Compound	Case	Functional	Remark	Reaction energy per molecule (from the uncoated surface and the gas, negative if favourable) [eV]
bare (001)-oriented monoclinic WO3 surface	ordered monolayer of the carboxylic acid C13H26O2 (R-COOH → RCOO* + H*, R = dodecyl, H* on a surface anion), 3.69 molecules per nm², 2 per cell	optB88-vdW on rev-vdW-DF2 geometries	not checked against measurements; protons moved, so the layer isn't quite the equation's product	-2.74
pristine (111) facet of Ag	ordered monolayer of the thiol C4H10S (R-SH → RS* + ½ H2, R = butyl), 3.97 molecules per nm², 2 per cell	optB88-vdW on rev-vdW-DF2 geometries	not checked against measurements; without the metal adatoms that real thiolates bind	-1.11